{"formula": "rutile-phase GeO2 (space group P42/mnm) with 6.25% of the Ge atoms replaced by Mo (2.2×10²¹ cm⁻³)", "case": "neutral dopants arranged periodically, fixed undoped r2SCAN cell, without spin-orbit interaction", "xc": "LAK on r²SCAN geometries", "remark": "not checked against measurements", "band-center energy of the second-lowest Mo d level in the minority-spin conduction band, referenced to the VBM [eV]": 4.47, "bottom of the second-lowest minority-channel Mo d state in the conduction band, referenced to the valence band top [eV]": 4.35, "second-lowest minority-spin Mo-d level in the conduction band, top edge vs. VBM [eV]": 4.57, "filling of the second-lowest minority-channel Mo d resonance in the conduction band [%]": 0.0, "fraction on Mo of the second-lowest minority-spin Mo d level in the conduction band [%]": 70}